DFT results

dehydroxylated pyrophyllite (Al2Si4O11) (P-1); r²SCAN + spin-orbit coupling; spin-splitting energy ΔE (VB) 0.00 meV; linear-in-k valence-band spin-splitting parameter 0.00 eV Å; magnitude of the conduction-band spin splitting 0.00 meV; conduction-band spin-splitting coefficient α 0.00 eV Å
C14H13N3OS (No. 2); r²SCAN + spin-orbit coupling; spin-splitting energy ΔE (VB) 0.00 meV; linear-in-k valence-band spin-splitting parameter 0.00 eV Å; magnitude of the conduction-band spin splitting 0.00 meV; conduction-band spin-splitting coefficient α 0.00 eV Å
Ra2MgB6O12 (No. 148); r²SCAN + spin-orbit coupling; spin-splitting energy ΔE (VB) 0.00 meV; linear-in-k valence-band spin-splitting parameter 0.00 eV Å; magnitude of the conduction-band spin splitting 0.00 meV; conduction-band spin-splitting coefficient α 0.00 eV Å
PdGeO4 (No. 12); r²SCAN + spin-orbit coupling; spin-splitting energy ΔE (VB) 0.00 meV; linear-in-k valence-band spin-splitting parameter 0.00 eV Å; magnitude of the conduction-band spin splitting 0.00 meV; conduction-band spin-splitting coefficient α 0.00 eV Å
BiF3 (No. 44); r²SCAN + spin-orbit coupling; spin-splitting energy ΔE (VB) 26 meV; magnitude of the conduction-band spin splitting 330 meV; conduction-band spin-splitting coefficient α 1.0 eV Å
Ag5VO4F2 (Amm2); r²SCAN + spin-orbit coupling; spin-splitting energy ΔE (VB) 16 meV; linear-in-k valence-band spin-splitting parameter 0.22 eV Å; magnitude of the conduction-band spin splitting 0.00 meV; conduction-band spin-splitting coefficient α 0.05 eV Å
Na2TaNbSe4 (P-6m2); r²SCAN + spin-orbit coupling; spin-splitting energy ΔE (VB) 350 meV; magnitude of the conduction-band spin splitting 14 meV
CaB2C2 (No. 140); r²SCAN + spin-orbit coupling; spin-splitting energy ΔE (VB) 0.00 meV; linear-in-k valence-band spin-splitting parameter 0.00 eV Å; magnitude of the conduction-band spin splitting 0.00 meV; conduction-band spin-splitting coefficient α 0.00 eV Å
CsNaAgAs (No. 11); r²SCAN + spin-orbit coupling; spin-splitting energy ΔE (VB) 0.00 meV; linear-in-k valence-band spin-splitting parameter 0.00 eV Å; magnitude of the conduction-band spin splitting 0.00 meV; conduction-band spin-splitting coefficient α 0.00 eV Å
SbOBr (No. 12); r²SCAN + spin-orbit coupling; spin-splitting energy ΔE (VB) 0.00 meV; linear-in-k valence-band spin-splitting parameter 0.00 eV Å; magnitude of the conduction-band spin splitting 0.00 meV; conduction-band spin-splitting coefficient α 0.00 eV Å
RbTl2VSe4 (No. 121); r²SCAN + spin-orbit coupling; spin-splitting energy ΔE (VB) 8 meV; linear-in-k valence-band spin-splitting parameter 0.34 eV Å; magnitude of the conduction-band spin splitting 16 meV; conduction-band spin-splitting coefficient α 0.16 eV Å
LiYP4O12 (C2/c); r²SCAN + spin-orbit coupling; spin-splitting energy ΔE (VB) 0.00 meV; linear-in-k valence-band spin-splitting parameter 0.00 eV Å; magnitude of the conduction-band spin splitting 0.00 meV; conduction-band spin-splitting coefficient α 0.00 eV Å
HfSe3 (No. 63); r²SCAN + spin-orbit coupling; spin-splitting energy ΔE (VB) 0.00 meV; linear-in-k valence-band spin-splitting parameter 0.00 eV Å; magnitude of the conduction-band spin splitting 0.00 meV; conduction-band spin-splitting coefficient α 0.00 eV Å
C12H6N4O2S2 (No. 14); r²SCAN + spin-orbit coupling; spin-splitting energy ΔE (VB) 0.00 meV; linear-in-k valence-band spin-splitting parameter 0.00 eV Å; magnitude of the conduction-band spin splitting 0.00 meV; conduction-band spin-splitting coefficient α 0.00 eV Å
Na2YScO4 (No. 10); r²SCAN + spin-orbit coupling; spin-splitting energy ΔE (VB) 0.00 meV; linear-in-k valence-band spin-splitting parameter 0.00 eV Å; magnitude of the conduction-band spin splitting 0.00 meV; conduction-band spin-splitting coefficient α 0.00 eV Å
Cs2AlBS4 (No. 70); r²SCAN + spin-orbit coupling; spin-splitting energy ΔE (VB) 0.00 meV; linear-in-k valence-band spin-splitting parameter 0.00 eV Å; magnitude of the conduction-band spin splitting 0.00 meV; conduction-band spin-splitting coefficient α 0.00 eV Å
NASICON-type NaTi2(PO4)3; r²SCAN + spin-orbit coupling; spin-splitting energy ΔE (VB) 0.00 meV; linear-in-k valence-band spin-splitting parameter 0.00 eV Å; magnitude of the conduction-band spin splitting 0.00 meV; conduction-band spin-splitting coefficient α 0.00 eV Å
La6Ga11TaO28 (No. 5); r²SCAN + spin-orbit coupling; spin-splitting energy ΔE (VB) 26 meV; magnitude of the conduction-band spin splitting 0.00 meV
C28H32CdN2O4P2S4 (P-1); r²SCAN + spin-orbit coupling; spin-splitting energy ΔE (VB) 0.00 meV; linear-in-k valence-band spin-splitting parameter 0.00 eV Å; magnitude of the conduction-band spin splitting 0.00 meV; conduction-band spin-splitting coefficient α 0.00 eV Å
YSeF (P21/m); r²SCAN + spin-orbit coupling; spin-splitting energy ΔE (VB) 0.00 meV; linear-in-k valence-band spin-splitting parameter 0.00 eV Å; magnitude of the conduction-band spin splitting 0.00 meV; conduction-band spin-splitting coefficient α 0.00 eV Å
C8H10N4O4 (No. 2); r²SCAN + spin-orbit coupling; spin-splitting energy ΔE (VB) 0.00 meV; linear-in-k valence-band spin-splitting parameter 0.00 eV Å; magnitude of the conduction-band spin splitting 0.00 meV; conduction-band spin-splitting coefficient α 0.00 eV Å
PbYCuS3 (No. 62); r²SCAN + spin-orbit coupling; spin-splitting energy ΔE (VB) 0.00 meV; linear-in-k valence-band spin-splitting parameter 0.00 eV Å; magnitude of the conduction-band spin splitting 0.00 meV; conduction-band spin-splitting coefficient α 0.00 eV Å
C8H14F3PS (No. 2); r²SCAN + spin-orbit coupling; spin-splitting energy ΔE (VB) 0.00 meV; linear-in-k valence-band spin-splitting parameter 0.00 eV Å; magnitude of the conduction-band spin splitting 0.00 meV; conduction-band spin-splitting coefficient α 0.00 eV Å
CsLiInBr3 (No. 11); r²SCAN + spin-orbit coupling; spin-splitting energy ΔE (VB) 0.00 meV; linear-in-k valence-band spin-splitting parameter 0.00 eV Å; magnitude of the conduction-band spin splitting 0.00 meV; conduction-band spin-splitting coefficient α 0.00 eV Å